Computed values

Task: estimate the PET-MAD-S 1.6 (machine-learned potential) result for a 2D sheet of PbS.
Answer: average in-plane Young's modulus of the sheet 47.94 N/m